triclinic CuF6Si [#2], same cell size and shape as CuGeF6; PBEsol; net magnetization 0.12 μB per atom
monoclinic Ba2CCl2N2 [#12]; r2SCAN; K0 39 GPa
Ba2CdN2 [I4/mmm], +1% uniaxial strain along [110], other dimensions held; HSE06@PBE; calculated Eg 1.12 eV
orthorhombic IrPb [#63]; PBEsol; K0 146 GPa